Calculated properties

AlMe2Cl adsorbed on amorphous SiO2 with 4.1 OH per nm², coverage 0.69 per nm², intact by HSE06-D3//r2SCAN+rVV10 (remark: the same calculation in r2SCAN+rVV10 missed its lab check; one small patch, and a learned potential made the glass; counts from the monomer, though the vapour can be largely dimers; the surface is metastable, as it has a lower form) => adsorption energy (negative if bound) -1.54 eV
MoO2Cl2 on the chlorinated monoclinic HfO2 (-111) surface (Cl: 2.3 terminal, 6.9 bridging per nm²), molecular adsorption, coverage 0.76 nm⁻² by HSE06-D3//r2SCAN+rVV10 (remark: not checked against measurements) => adsorption energy (negative if bound) -0.67 eV
SiHCl3 adsorbed on amorphous Al2O3 with 7.2 OH per nm², coverage 0.90 per nm², intact by ωB97M-V//r2SCAN+rVV10 (remark: not checked against measurements; one small patch, and a learned potential made the glass; the surface is metastable, as it has a lower form; at best metastable, as a reacted form is lower in r2SCAN+rVV10; a bond of the surface opens) => adsorption energy (negative if bound) -1.08 eV
GaEt3 adsorbed on Si(111), with one H on each top Si atom, coverage 0.87 per nm², intact by rev-vdW-DF2//r2SCAN+rVV10 (remark: not checked against measurements) => adsorption energy (negative if bound) -0.55 eV